Computed values

PET-OMAD-S (machine-learned potential) gives monoclinic K₂I₃Br (C2/m) a V/N of 49.2 Å3/atom.
LDA gives ScAlN2 (P4/mmm) a V/N of 9.7 Å3/atom.